Calculated properties

* YCa3Te4 (No. 123): r2SCAN logarithmic mean energy of the phonons that couple in r2SCAN 10.5 meV, product of λ and the phonons' mean square energy in r2SCAN 47 meV²
* NiMg2O3 (No. 164), temperature: 300: Boltzmann equation in PET-OMat, on a structure that the potential relaxed and DFT didn't mean width of the phonons, as a share of their frequency, at 300 K by the Boltzmann equation in a learned potential 1.16 %, share of the lattice thermal conductivity that is tunnelling between modes at 300 K by the Boltzmann equation in a learned potential 2.32 %, share of the heat-carrying phonons' scattering that is by four-phonon collisions at 300 K by the Boltzmann equation in a learned potential 7.3 %, free path beyond which half of the heat is carried at 300 K by the Boltzmann equation in a learned potential 21.4 nm
* BaMg3GeN4 (Cm): r2SCAN magnetic moment 0.0 μB per atom
* SrLa4Pb2GeBi (No. 12): r2SCAN formation energy -0.9 eV per atom
* MoO3 (P-1): r2SCAN electronic permittivity 5.41, lowest optical vibration at Γ 63 cm⁻¹, highest vibration at Γ, with the longitudinal shift 1027 cm⁻¹, mean frequency of the polar vibrations 196 cm⁻¹; vs experiment: MoO3 (Pnma): electronic permittivity = 5.7
* BiAsO3 (No. 9): r²SCAN+D4 static dielectric constant 14
* Rb3B3C12N3H2 (No. 150): r2SCAN density 2.57 g/cm³, energy above competing phases 19 meV/atom, cohesive energy 6.12 eV/atom, states at Fermi level 0.12 per eV per atom
* Cu2Ag6Zn3Si2 (I-43m): r2SCAN formation energy 0.0 eV per atom
* B-type gadolinium oxide, (401) slab: r2SCAN surface energy 1.0 J/m²
* ordered NiGa0.5Al0.5 (No. 225): r2SCAN calculated band gap 0.0 eV
* sodium tin bromide (No. 161): r²SCAN+rVV10 shear modulus 3 GPa, Young's modulus 9 GPa
* ReDy6O12 (No. 14): r2SCAN formation energy -3.5 eV per atom